DFT results

At the r²SCAN+rVV10 level, Sn-substituted rutile TiO2 (2 Sn_Ti per 8-f.u. cell) (single SQS, zero stress, space group P1, ideal rutile axes with a ≤ b) (remark: not checked against measurements; functionals disagree on how polar it is; the cell is polar, so this may be a frozen ferroelectric's response; undoped rutile TiO2 comes out much too soft; includes local shifts around the defects) shows an ionic polarization P_ion (nominal charges) of 6.9 μC/cm2.

At the LDA level, Si-substituted rutile TiO2 (1 Si_Ti per 8-f.u. cell) ((110) film coherently strained to RuO2, space group P1, ideal rutile axes with a ≤ b) (remark: not checked against measurements; for one orientation of the dopants; the cell is polar, so this may be a frozen ferroelectric's response; undoped rutile TiO2 comes out much too soft; includes local shifts around the defects) shows an ionic polarization P_ion (nominal charges) of 12.8 μC/cm2.

At the LDA level, perovskite SrTiO3 with 1 Sc for Ti and 1 interstitial H in 8 formula units (lowest arrangement found, stress-free, space group P1, pseudocubic axes a ≤ b ≤ c) (remark: not checked against measurements; the cell is polar, so this may be a frozen ferroelectric's response; omits the quantum motion that keeps real SrTiO3 non-polar; includes local shifts around the defects) shows an ionic polarization P_ion (nominal charges) of 8.2 μC/cm2.

At the GGA-PBEsol level, a (110) superlattice of rutile TiO2 and SiO2 (2 and 2 cation planes in turn, stress-free, space group Pma2, the ideal rutile cell's axes a ≤ b) (remark: not checked against measurements; functionals disagree on whether it's polar; the cell is polar, so this may be a frozen ferroelectric's response; undoped rutile TiO2 comes out much too soft) shows an ionic polarization P_ion (nominal charges) of 4.4 μC/cm2.

According to LDA, the perovskite phase of SrTiO3 ((110) film clamped to the lattice of CaRuO3, space group Imma, pseudocubic axes a ≤ b) (remark: not checked against measurements; functionals disagree on whether it's polar; omits the quantum motion that keeps real SrTiO3 non-polar) has an ionic polarization P_ion (nominal charges) of 0.0 μC/cm2.

According to r²SCAN+rVV10, the perovskite phase of CaTiO3 ((110) film clamped to the lattice of SrRuO3, space group Pna21, pseudocubic axes a ≤ b) (remark: not checked against measurements; the cell is polar, so this may be a frozen ferroelectric's response) has an ionic polarization P_ion (nominal charges) of 17.1 μC/cm2.

According to GGA-PBEsol, perovskite BaTiO3 ((001) film at -1% biaxial strain, space group Cm, pseudocubic axes a ≤ b) (remark: not checked against measurements; functionals give different space groups; the cell is polar, so this may be a frozen ferroelectric's response) has an ionic polarization P_ion (nominal charges) of 22.6 μC/cm2.

At the LDA level, rutile TiO2 with 2 Y for Ti and 1 O vacancy in 16 formula units (lowest arrangement found, stress-free, space group P1, the ideal rutile cell's axes a ≤ b) (remark: not checked against measurements; the rutile cell is partly reconstructed; the rutile cell can't hold a distortion that may lower it; the cell is polar, so this may be a frozen ferroelectric's response; undoped rutile TiO2 comes out much too soft; includes local shifts around the defects) shows an ionic polarization P_ion (nominal charges) of 10.4 μC/cm2.

At the r²SCAN+rVV10 level, rutile TiO2 ((100) film at +1% biaxial strain, space group C2/m, the ideal rutile cell's axes) (remark: not checked against measurements; functionals disagree on whether it's polar; its symmetry isn't settled; undoped rutile TiO2 comes out much too soft) shows an ionic polarization P_ion (nominal charges) of 0.0 μC/cm2.

According to r²SCAN+rVV10, perovskite SrTiO3 with 1 Ce for Ti in 4 formula units (stress-free, space group P1, pseudocubic axes a ≤ b ≤ c) (remark: not checked against measurements; the cell is polar, so this may be a frozen ferroelectric's response; omits the quantum motion that keeps real SrTiO3 non-polar; includes local shifts around the defects) has an ionic polarization P_ion (nominal charges) of 21.5 μC/cm2.

At the LDA level, Ruddlesden-Popper Sr2TiO4 with 1 Sr replaced by La and 1 Ti replaced by Sc per 4 formula units (lowest arrangement found, stress-free, space group P1, the ideal Ruddlesden-Popper cell's axes a ≤ b) (remark: not checked against measurements; the cell is polar, so this may be a frozen ferroelectric's response; includes local shifts around the defects) shows an ionic polarization P_ion (nominal charges) of 4.1 μC/cm2.

According to GGA-PBEsol, perovskite-phase SrTiO3 with 1 titanium substituted for strontium and 1 strontium vacancy for every 8 formula units (zero-stress geometry in P1, lowest-energy atomic arrangement found, axes chosen so that apc ≤ bpc ≤ cpc) (remark: not checked against measurements; functionals give different space groups; the cell is polar, so this may be a frozen ferroelectric's response; omits the quantum motion that keeps real SrTiO3 non-polar; includes local shifts around the defects) has an ionic polarization P_ion (nominal charges) of 48.1 μC/cm2.